LaLuNb$_{2}$O$_{8}$ (Cm) was studied in r2SCAN+D3(BJ)-ATM (remark: doubtful: it includes the strain energy of another functional's geometry), where its enthalpy of mixing ΔH$_{mix}$ from the Cmc21 end members LaNbO$_{4}$ and LuNbO$_{4}$ equals 10.78 meV atom⁻¹.